[r²SCAN] BaCaV2O7 in Pnma: one-dimensional r.m.s. amplitude of vibration of barium atoms at 0 K = 0.042 Å, one-dimensional r.m.s. amplitude of vibration of calcium atoms at 0 K = 0.051 Å, one-dimensional r.m.s. amplitude of vibration of vanadium atoms at 0 K = 0.042 Å, one-dimensional r.m.s. amplitude of vibration of oxygen atoms at 0 K = 0.067 Å
[r2SCAN+U] K2FeP2O7 in P-421m: one-dimensional r.m.s. amplitude of vibration of potassium atoms at 0 K = 0.061 Å, one-dimensional r.m.s. amplitude of vibration of iron atoms at 0 K = 0.048 Å, one-dimensional r.m.s. amplitude of vibration of phosphorus atoms at 0 K = 0.045 Å, one-dimensional r.m.s. amplitude of vibration of oxygen atoms at 0 K = 0.065 Å
[r²SCAN] Hf2N2Se in P-3m1: one-dimensional r.m.s. amplitude of vibration of hafnium atoms at 0 K = 0.027 Å, one-dimensional r.m.s. amplitude of vibration of nitrogen atoms at 0 K = 0.049 Å, one-dimensional r.m.s. amplitude of vibration of selenium atoms at 0 K = 0.039 Å
[r2SCAN+rVV10] BaMo3Te3 in P63/m: one-dimensional r.m.s. amplitude of vibration of barium atoms at 0 K = 0.042 Å, one-dimensional r.m.s. amplitude of vibration of molybdenum atoms at 0 K = 0.033 Å, one-dimensional r.m.s. amplitude of vibration of tellurium atoms at 0 K = 0.037 Å
[r2SCAN+U] Cs2KVF6 in R-3m: one-dimensional r.m.s. amplitude of vibration of cesium atoms at 0 K = 0.047 Å, one-dimensional r.m.s. amplitude of vibration of potassium atoms at 0 K = 0.055 Å, one-dimensional r.m.s. amplitude of vibration of vanadium atoms at 0 K = 0.042 Å, one-dimensional r.m.s. amplitude of vibration of fluorine atoms at 0 K = 0.074 Å
[r2SCAN+U] Li2MnO2 in P-3m1: one-dimensional r.m.s. amplitude of vibration of lithium atoms at 0 K = 0.075 Å, one-dimensional r.m.s. amplitude of vibration of manganese atoms at 0 K = 0.045 Å, one-dimensional r.m.s. amplitude of vibration of oxygen atoms at 0 K = 0.057 Å
[r²SCAN] Al6(BO3)5F3 in P63/m: one-dimensional r.m.s. amplitude of vibration of aluminum atoms at 0 K = 0.042 Å, one-dimensional r.m.s. amplitude of vibration of boron atoms at 0 K = 0.049 Å, one-dimensional r.m.s. amplitude of vibration of oxygen atoms at 0 K = 0.049 Å, one-dimensional r.m.s. amplitude of vibration of fluorine atoms at 0 K = 0.052 Å
[r²SCAN] Ru2Si in Pnma: one-dimensional r.m.s. amplitude of vibration of ruthenium atoms at 0 K = 0.032 Å, one-dimensional r.m.s. amplitude of vibration of silicon atoms at 0 K = 0.048 Å
[r2SCAN+rVV10] GeSi2Se6 in C2/c: one-dimensional r.m.s. amplitude of vibration of germanium atoms at 0 K = 0.043 Å, one-dimensional r.m.s. amplitude of vibration of silicon atoms at 0 K = 0.050 Å, one-dimensional r.m.s. amplitude of vibration of selenium atoms at 0 K = 0.048 Å
[r2SCAN+rVV10] Rb2Te2 in Pbam: one-dimensional r.m.s. amplitude of vibration of rubidium atoms at 0 K = 0.055 Å, one-dimensional r.m.s. amplitude of vibration of tellurium atoms at 0 K = 0.047 Å
[r²SCAN] YMgAl in P-62m: one-dimensional r.m.s. amplitude of vibration of yttrium atoms at 0 K = 0.042 Å, one-dimensional r.m.s. amplitude of vibration of magnesium atoms at 0 K = 0.059 Å, one-dimensional r.m.s. amplitude of vibration of aluminum atoms at 0 K = 0.055 Å
[r²SCAN] Fr4RbHg3F12 in Im-3m: one-dimensional r.m.s. amplitude of vibration of francium atoms at 0 K = 0.045 Å, one-dimensional r.m.s. amplitude of vibration of rubidium atoms at 0 K = 0.045 Å, one-dimensional r.m.s. amplitude of vibration of mercury atoms at 0 K = 0.035 Å, one-dimensional r.m.s. amplitude of vibration of fluorine atoms at 0 K = 0.086 Å
[r2SCAN+rVV10] CaSn2Te3 in Immm: one-dimensional r.m.s. amplitude of vibration of calcium atoms at 0 K = 0.056 Å, one-dimensional r.m.s. amplitude of vibration of tin atoms at 0 K = 0.048 Å, one-dimensional r.m.s. amplitude of vibration of tellurium atoms at 0 K = 0.042 Å
[r2SCAN+rVV10] C10H6CoN6NaO8 in P-1: one-dimensional r.m.s. amplitude of vibration of sodium atoms at 0 K = 0.068 Å, one-dimensional r.m.s. amplitude of vibration of cobalt atoms at 0 K = 0.041 Å, one-dimensional r.m.s. amplitude of vibration of carbon atoms at 0 K = 0.063 Å, one-dimensional r.m.s. amplitude of vibration of oxygen atoms at 0 K = 0.072 Å, one-dimensional r.m.s. amplitude of vibration of nitrogen atoms at 0 K = 0.060 Å, one-dimensional r.m.s. amplitude of vibration of hydrogen atoms at 0 K = 0.135 Å
[r2SCAN+U] UMoO5 in Pcca: one-dimensional r.m.s. amplitude of vibration of uranium atoms at 0 K = 0.025 Å, one-dimensional r.m.s. amplitude of vibration of molybdenum atoms at 0 K = 0.032 Å, one-dimensional r.m.s. amplitude of vibration of oxygen atoms at 0 K = 0.061 Å
[r2SCAN+rVV10] MnSbSe4 in C2/m: one-dimensional r.m.s. amplitude of vibration of manganese atoms at 0 K = 0.043 Å, one-dimensional r.m.s. amplitude of vibration of antimony atoms at 0 K = 0.039 Å, one-dimensional r.m.s. amplitude of vibration of selenium atoms at 0 K = 0.044 Å
[r²SCAN] YCu3S3 in R-3: one-dimensional r.m.s. amplitude of vibration of yttrium atoms at 0 K = 0.039 Å, one-dimensional r.m.s. amplitude of vibration of copper atoms at 0 K = 0.054 Å, one-dimensional r.m.s. amplitude of vibration of sulfur atoms at 0 K = 0.049 Å
[r2SCAN+U] Cr4OF11 in C2: one-dimensional r.m.s. amplitude of vibration of chromium atoms at 0 K = 0.037 Å, one-dimensional r.m.s. amplitude of vibration of oxygen atoms at 0 K = 0.059 Å, one-dimensional r.m.s. amplitude of vibration of fluorine atoms at 0 K = 0.059 Å
[r²SCAN] BaSnTeO6 in P-31c: one-dimensional r.m.s. amplitude of vibration of barium atoms at 0 K = 0.039 Å, one-dimensional r.m.s. amplitude of vibration of tin atoms at 0 K = 0.033 Å, one-dimensional r.m.s. amplitude of vibration of tellurium atoms at 0 K = 0.030 Å, one-dimensional r.m.s. amplitude of vibration of oxygen atoms at 0 K = 0.057 Å
[r²SCAN] Ca3LaP3 in P213: one-dimensional r.m.s. amplitude of vibration of calcium atoms at 0 K = 0.053 Å, one-dimensional r.m.s. amplitude of vibration of lanthanum atoms at 0 K = 0.037 Å, one-dimensional r.m.s. amplitude of vibration of phosphorus atoms at 0 K = 0.054 Å
[r2SCAN+rVV10] Cs2LiInCl6 in R-3m: one-dimensional r.m.s. amplitude of vibration of cesium atoms at 0 K = 0.050 Å, one-dimensional r.m.s. amplitude of vibration of lithium atoms at 0 K = 0.108 Å, one-dimensional r.m.s. amplitude of vibration of indium atoms at 0 K = 0.041 Å, one-dimensional r.m.s. amplitude of vibration of chlorine atoms at 0 K = 0.064 Å
[r²SCAN] DyWB4 in Pbam: one-dimensional r.m.s. amplitude of vibration of dysprosium atoms at 0 K = 0.028 Å, one-dimensional r.m.s. amplitude of vibration of tungsten atoms at 0 K = 0.024 Å, one-dimensional r.m.s. amplitude of vibration of boron atoms at 0 K = 0.052 Å
[r2SCAN+rVV10] Bi2Se2S in R3m: one-dimensional r.m.s. amplitude of vibration of bismuth atoms at 0 K = 0.037 Å, one-dimensional r.m.s. amplitude of vibration of selenium atoms at 0 K = 0.044 Å, one-dimensional r.m.s. amplitude of vibration of sulfur atoms at 0 K = 0.056 Å
[r2SCAN+rVV10] Na2ZnBr4 in Pnma: one-dimensional r.m.s. amplitude of vibration of sodium atoms at 0 K = 0.078 Å, one-dimensional r.m.s. amplitude of vibration of zinc atoms at 0 K = 0.054 Å, one-dimensional r.m.s. amplitude of vibration of bromine atoms at 0 K = 0.056 Å
[r²SCAN] δ′-SrSiO3: one-dimensional r.m.s. amplitude of vibration of strontium atoms at 0 K = 0.041 Å, one-dimensional r.m.s. amplitude of vibration of silicon atoms at 0 K = 0.042 Å, one-dimensional r.m.s. amplitude of vibration of oxygen atoms at 0 K = 0.059 Å
[r²SCAN] Y3AlTiS7 in P63: one-dimensional r.m.s. amplitude of vibration of yttrium atoms at 0 K = 0.042 Å, one-dimensional r.m.s. amplitude of vibration of aluminum atoms at 0 K = 0.050 Å, one-dimensional r.m.s. amplitude of vibration of titanium atoms at 0 K = 0.044 Å, one-dimensional r.m.s. amplitude of vibration of sulfur atoms at 0 K = 0.051 Å
[r2SCAN+rVV10] BeSiSb2 in I-42d: one-dimensional r.m.s. amplitude of vibration of beryllium atoms at 0 K = 0.068 Å, one-dimensional r.m.s. amplitude of vibration of silicon atoms at 0 K = 0.049 Å, one-dimensional r.m.s. amplitude of vibration of antimony atoms at 0 K = 0.037 Å
[r²SCAN] Ba2CuZn2P3 in P63/mmc: one-dimensional r.m.s. amplitude of vibration of barium atoms at 0 K = 0.038 Å, one-dimensional r.m.s. amplitude of vibration of copper atoms at 0 K = 0.047 Å, one-dimensional r.m.s. amplitude of vibration of zinc atoms at 0 K = 0.048 Å, one-dimensional r.m.s. amplitude of vibration of phosphorus atoms at 0 K = 0.051 Å
[r2SCAN+rVV10] Ba2GeAs2 in P21/c: one-dimensional r.m.s. amplitude of vibration of barium atoms at 0 K = 0.041 Å, one-dimensional r.m.s. amplitude of vibration of germanium atoms at 0 K = 0.044 Å, one-dimensional r.m.s. amplitude of vibration of arsenic atoms at 0 K = 0.046 Å
[r²SCAN] BaLaAlO4 in P212121: one-dimensional r.m.s. amplitude of vibration of barium atoms at 0 K = 0.037 Å, one-dimensional r.m.s. amplitude of vibration of lanthanum atoms at 0 K = 0.033 Å, one-dimensional r.m.s. amplitude of vibration of aluminum atoms at 0 K = 0.043 Å, one-dimensional r.m.s. amplitude of vibration of oxygen atoms at 0 K = 0.062 Å
[r²SCAN] Sm2TiO5 in Pnma: one-dimensional r.m.s. amplitude of vibration of samarium atoms at 0 K = 0.031 Å, one-dimensional r.m.s. amplitude of vibration of titanium atoms at 0 K = 0.037 Å, one-dimensional r.m.s. amplitude of vibration of oxygen atoms at 0 K = 0.056 Å
[r²SCAN] RuSb in Pnma: one-dimensional r.m.s. amplitude of vibration of ruthenium atoms at 0 K = 0.036 Å, one-dimensional r.m.s. amplitude of vibration of antimony atoms at 0 K = 0.034 Å